Crystal	Space group	System	Theory	Remark	Result
gaseous ScCl2(NiPr2)	-	name: dichloro(diisopropylamido)scandium	binary-encounter-Bethe (BEB) theory on G0W0 levels//ωB97X-D3(BJ)	not checked against measurements	total EI cross section (10 eV) 0.228 Å²; total EI cross section (12 eV) 1.08 Å²; total EI cross section (15 eV) 4.50 Å²; total EI cross section (20 eV) 11.4 Å²; total EI cross section (30 eV) 21.0 Å²; total EI cross section (50 eV) 28.7 Å²
interstitial O near the Si(001)/Si2N2O interface	-	depth 1.8 Å in Si (interface 2), bonded to 2 Si in charge state 0 and to 2 Si in charge state -2	DFT-HSE06	one site in one model; this method missed its lab check	disproportionation energy U_eff for 2 D^q → D^(q+1) + D^(q−1), q = -1 -3.04 eV
amorphous InGaZnO_x (In/Ga/Zn molar ratio 2/1/2)	-	In atom (bonded to 6 O at 2.13 to 2.25 Å), sample 7, generated by quenching, no defect introduced	r2SCAN with semicore states	such values missed their lab check, which had only other elements; a learned potential made the glass	nuclear quadrupole interaction constant C_Q(¹¹⁵In) 159 MHz
4H-SiC	P63mc, hexagonal	Y replacing Si (Y_Si), at the k site of Si, total magnetic moment 0 μ_B for q = +1 and 1 μ_B for q = 0	HISS	the spin is unsure; may be a broken-symmetry spin state; such values missed their lab check	emission FWHM at 0 K for electron capture in charge state +1 0.38 eV
a-InZnO (In:Zn = 1:5)	-	O atom (bonded to 1 In and 3 Zn; 2.93 Å from the defect) at interstitial H (charge +1; as a hydroxyl; nearest metals Zn at 2.4 Å, Zn at 2.4 Å, Zn at 2.6 Å, Zn at 2.6 Å and In at 2.7 Å)	HSE06 on r2SCAN geometries	such values missed their lab check; a learned potential made the glass	¹⁷O QCC (C_Q) 1.20 MHz
[Fe(C6H4O2)2]²⁻ dissolved in water	-	square planar, quintet, ligand bound by 4 phenolic O; ligand, in any protonation state: catecholate	B3LYP-D4/C-PCM with no outer waters	-	ZPE correction 451.0 kJ/mol; Fe coordination number 4
surface reaction Al(CH3)3Cl* + ZrCl3* → Al(CH3)2Cl* + Zr(CH3)Cl3* on Al-terminated D0_23-ZrAl3(110)	-	-	r2SCAN+rVV10//rev-vdW-DF2	this method puts whole depositions too far uphill	ΔE of reaction with adsorbates at infinite separation -1.36 eV
the aqueous cleavage of the Si-N bond of Si(NHSiH3)2(OH)-NHSiH3 (a cluster model of silicon nitride) by acid hydrolysis with H3O⁺	-	3 further explicit waters, etchant at 1 mol/L, an alternative to the lowest path found, associative path	LC-ωPBE-D3(BJ)/SMD//B3LYP-D4	this method missed its lab check; ωB97M-V's Si-N barriers are far below those from measured etch rates	ΔG‡ at 25 °C (maximum rise in G from the reactants or any prior minimum) 54.1 kJ/mol